- BaHOI (P63mc): HSE06 calculated smallest direct gap 4.940 eV